Computed values

amorphous SiO2 with 4.1 OH per nm², etch step (*O)2SiF(OH) + HF(g) + H2O(g) → (*O)SiF2(OH) + *OH + H2O(g) (HF breaking the Si-O back bond, with H2O as the proton's relay), at a site where one Si atom starts bonded to F at 1.59, O at 1.59, O at 1.61, O at 1.63 Å, 1.45 nm² cell
functional: RPBE//r²SCAN+rVV10
remark: not checked against measurements; a better way to the gas may need less; one patch of a glass that a learned potential made; one site of one small amorphous model; the reference surface relaxed to a lower form; the surface is metastable, as it has a lower form
desorption energy of the gaseous reaction product: 0.29 eV

InGaZnO4 (P2/m), vacancy of In, with its cations ordered, on the In site with 6 O neighbours at a mean 2.19 Å, net spin 1 μB at charge -2 and 0 μB at charge -3
functional: HSE06 + one-dimensional multiphonon theory
remark: the carrier changes its orbital on the way; from an extrapolated curve; near or past the s-wave limit, so it only shows fast capture; such values missed their lab check badly, and real capture can be far faster
direct multiphonon hole capture cross-section at 300 K, charge state -3: 7.6e-14 cm²
direct multiphonon hole capture cross-section at 150 K, charge state -3: 1e-13 cm²
direct multiphonon hole capture cross-section at 450 K, charge state -3: 6.9e-14 cm²
nonradiative hole capture coefficient at 300 K, direct multiphonon emission, for a centre initially in charge state -3: 6.2e-07 cm³/s
local Arrhenius activation energy of the cross-section for capturing a hole at charge -3, near 300 K: -0.01 eV

reaction 4 Zn(C2H5)2(g) + 2 MoOCl3(g) → Mo(s) + MoO2Cl2(g) + 4 Zn(C2H5)Cl(g) + 4 C2H4(g) + 2 H2(g)
functional: CCSD(T) with measured sublimation enthalpies
ΔH_rxn(298 K): -1.69 eV

Ru self-diffusion along the (21-31) twin boundary in hcp Ru
functional: r2SCAN meta-GGA
remark: this method missed its lab check
activation energy for Ru vacancy migration along [-12-1-3]: 1.05 eV
migration barrier of the Ru vacancy (in the plane, perpendicular to [-12-1-3]): 1.05 eV
migration energy of the Ru self-interstitial atom (SIA) in the [-12-1-3] direction: 0.59 eV
migration barrier of the Ru self-interstitial (in the plane, perpendicular to [-12-1-3]): 0.59 eV

F2/fluorinated m-HfO2(-111) (18.3 F nm⁻²), coverage 0.76 per nm², reacted: split into 2 × F (on Hf), 1 F-F bond opened
functional: r²SCAN+rVV10
remark: not checked against measurements; the surface is metastable, as it has a lower form; other products may be lower
reactive adsorption energy from the gas (negative if exothermic): -3.20 eV